First-principles data

c-[C(CHCHO)CHCHCHCH]* + O* → c-[C(CHCO)CHCHCHCH]* + OH* on Rh(100) by optB88-vdW//rev-vdW-DF2 (remark: not checked against measurements) → reaction energy (each species adsorbed separately) -0.02 eV
wurtzite GaN [P63mc], Mn on Ga's site next to Sn on Ga's site, charge 0, spin 5/2, about C1 symmetry, nucleus: Mn with 4 N at 2.05 to 2.09 Å, part of the defect and with the most spin by DFT-HSE06 (remark: transition-metal guests' couplings missed their lab check; the orbital term is left out, and may be large) → principal ⁵⁵Mn hyperfine value (smallest in size) -105 MHz, principal ⁵⁵Mn hyperfine value (middle in size) -106 MHz, principal ⁵⁵Mn hyperfine value (largest in size) -108 MHz, core-polarization part of the isotropic ⁵⁵Mn hyperfine coupling -224 MHz
amorphous indium gallium zinc oxide with an atomic ratio of In:Ga:Zn = 2:3:1, O atom (neighbours Zn at 2.06 Å (which has 5 O), In at 2.14 Å (5 O), In at 2.17 Å (6 O), In at 2.30 Å (6 O)), melt-quench model no. 8, without defects, 1 eV smearing, energy calibration from the experimental ZnO peak position by r2SCAN with a full core hole (remark: not checked against measurements; a learned potential made the glass) → peak cross-section of the O K-edge absorption (1st of 3 peaks) 1.23 Mb, peak cross-section of the O K-edge absorption (2nd of 3 peaks) 0.69 Mb, peak cross-section of the O K-edge absorption (3rd of 3 peaks) 0.37 Mb
a-GeSe, reaction Ge-Se + H2O → Ge-OH + H-Se of one molecule with one Ge-Se bond, attack on Ge bonded to 2 Se and 2 Ge at one representative 2.37 Å bond, leaving Se bonded to 2 Ge, 107° bond angle at that Se by rev-vdW-DF2 on r2SCAN+rVV10 geometries (remark: barely checked against measurements; a learned potential made the glass; other bonds change too; probably about 0.2 eV too low, to judge by coupled cluster on molecules; the highest of 2 saddles; includes the molecule's move from another atom, where it may react more easily) → activation barrier (from the molecule's lowest state beside the bond) 0.95 eV
single Pd atom adsorbed on Ru(10-10) by DFT-PBEsol (remark: the same calculation in r2SCAN+rVV10 missed its lab check on metal adatoms) → adsorption energy from the free atom (negative if bound) -4.705 eV
monoclinic HfO2 [P21/c], Os on Hf's site, charge +3, spin 1/2, about C1 symmetry, nucleus: O with 1 Os at 1.95 Å and 3 Hf at 2.23 to 2.37 Å, 1.95 Å from the atom with the most spin by DFT-HSE06 → net p spin on the atom (in its PAW sphere) 0.030 electrons
interstitial hydrogen in amorphous indium gallium oxide (In:Ga = 3:1), 180-atom supercell, sample 7, E<sub>F</sub> at the CBM, referenced to ½H<sub>2</sub> by DD-PBE0 (remark: a learned potential made the glass; the activation energy is too high, to judge by measurements) → lowest formation energy plus long-range migration barrier (charge +1) 0.28 eV
AlN(000-1) covered with H, neutral Sb atom on N's site, 3/4 of top-layer atoms capped by H, 1.00 nm² supercell by HSE06-D3(BJ)//r2SCAN+rVV10 (remark: includes a rearrangement of the surface; its k-points omit Γ, so the gap may be too wide) → theoretical gap of the thin slab with its surface states (with Sb in the third atomic layer) 2.75 eV, highest occupied level of the slab (with Sb in the third atomic layer, relative to vacuum) -3.61 eV, lowest unoccupied level of the slab (with Sb in the third atomic layer, relative to vacuum) -0.86 eV, theoretical gap of the thin slab with its surface states (with Sb in the fifth atomic layer) 2.34 eV, highest occupied level of the slab (with Sb in the fifth atomic layer, relative to vacuum) -2.98 eV, lowest unoccupied level of the slab (with Sb in the fifth atomic layer, relative to vacuum) -0.64 eV
monoclinic (P21/c) Hf0.25Zr0.75O2 with Ga on 12.5% of the cation sites and compensating vacancies on 3.12% of the O sites, stress-free, one quasi-random Zr21Hf7Ga4O62 cell by DFT-r2SCAN → mean static permittivity (at fixed strain) 18.7, lowest principal static permittivity (at fixed strain) 16.4, middle principal static permittivity (at fixed strain) 19.0, highest principal static permittivity (at fixed strain) 20.8
beta-Si<sub>3</sub>N<sub>4</sub>, P<sub>N</sub>, Wyckoff 6h N site, charge state -2, off-centre P, phonon–carrier scattering neglected, n<sub>d</sub> = 1×10²⁰ cm⁻³ by PBEsol (partly with r2SCAN force constants) + T-matrix and Boltzmann transport (remark: the same calculation in r2SCAN missed its lab check on dopants that give free carriers; the defect's scattering is probably a little low; this method makes the pure crystal's conductivity far too high) → mean phonon-defect scattering rate from the force-constant change alone (2 THz) 1.0 ns⁻¹, mean phonon-defect scattering rate from the force-constant change alone (3 THz) 8.9 ns⁻¹, mean phonon-defect scattering rate from the force-constant change alone (4 THz) 25 ns⁻¹, mean phonon-defect scattering rate from the force-constant change alone (6 THz) 190 ns⁻¹, mean phonon-defect scattering rate from the force-constant change alone (8 THz) 210 ns⁻¹, mean phonon-defect scattering rate from the force-constant change alone (12 THz) 180 ns⁻¹
rutile TiO2 [P42/mnm], Cu on Ti's site, net spin 3 μB at charge 0 and 2 μB at charge -1 by HSE06 + one-dimensional multiphonon theory (remark: the same atoms are lower as another defect; depends on the cell's size; the host also self-traps holes; from an extrapolated curve; other routes probably dominate; such values missed their lab check badly, and real capture can be far faster) → direct multiphonon capture cross-section at 300 K (hole capture at charge -1) 9e-16 cm², direct multiphonon capture cross-section at 150 K (hole capture at charge -1) 1.2e-16 cm², direct multiphonon capture cross-section at 450 K (hole capture at charge -1) 2.2e-15 cm², direct multiphonon capture coefficient at 300 K (hole capture at charge -1) 6.5e-09 cm³/s, activation energy of the capture cross-section near 300 K (hole capture at charge -1) 0.07 eV
the reaction cyclo[C(CH2CH3)CH2CH2CHCH]* → EtCpH* + H* on Al-terminated NiAl(100), EtCpH: 1-ethylcyclopentadiene by rev-vdW-DF2 (remark: not checked against measurements) → reaction energy (each species adsorbed separately) -0.46 eV
amorphous In-Ga-Zn oxide (In:Ga:Zn = 1:4:1), O atom (bonded to 1 In, 2 Ga and 1 Zn; 3.23 Å from the defect) at an O vacancy holding one H (charge +1; as H on metal; the missing O was bonded to 3 Ga; nearest metals Ga at 1.7 Å, Ga at 1.9 Å, Ga at 2.4 Å, Ga at 3.6 Å and Ga at 3.8 Å) by LAK on r2SCAN geometries (remark: such values missed their lab check; a learned potential made the glass) → quadrupole coupling C_Q of ¹⁷O 2.79 MHz
a regular Si-Si bond near the interface of SiO2 on Si0.75Ge0.25(001) strained to Si, 1.5 Å into the Si0.75Ge0.25 from interface 1, total charge 0, reaction: Si-Si + HF → Si-F + H-Si by DFT-r2SCAN (remark: one path at one site in one model; only H's modes are counted; not checked against measurements) → zero-point correction to the forward barrier (with hydrogen) -0.088 eV, zero-point correction to the forward barrier (with deuterium) -0.062 eV, zero-point correction to the reverse barrier (with hydrogen) -0.095 eV, zero-point correction to the reverse barrier (with deuterium) -0.067 eV, zero-point correction to the reaction energy (with hydrogen) 0.007 eV, zero-point correction to the reaction energy (with deuterium) 0.005 eV
zinc-blende InAs, Cr<sub>In</sub>, q = +1, 2 unpaired spins, without phonon-carrier scattering by r2SCAN + T-matrix and Boltzmann transport (remark: this method missed its lab check on dopants that give free carriers; the defect's scattering is probably a little low; leaves out scattering by the defect's spin or reorientation; the host's gap nearly or wholly closes in this functional) → threshold defect concentration (lowering the lattice thermal conductivity at 300 K by 10%) 1.7e+19 cm⁻³, threshold defect concentration (lowering the lattice thermal conductivity at 300 K by 50%) 2.7e+20 cm⁻³
zinc-blende GaAs, (Ga<sub>As</sub> + v<sub>As</sub>) complex, lowest-energy configuration for each charge state by DFT-HSE06 → relaxation volume (charge 0) -6.3 Å³, slope of the formation energy with tensile biaxial strain in the (001) plane (charge 0, minimum over orientations) 23 meV/%, slope of the formation energy with tensile biaxial strain in the (001) plane (charge 0, maximum over orientations) 53 meV/%, slope of the formation energy with tensile strain under uniaxial stress along [110] (charge 0, minimum over orientations) -49 meV/%, slope of the formation energy with tensile strain under uniaxial stress along [110] (charge 0, maximum over orientations) 101 meV/%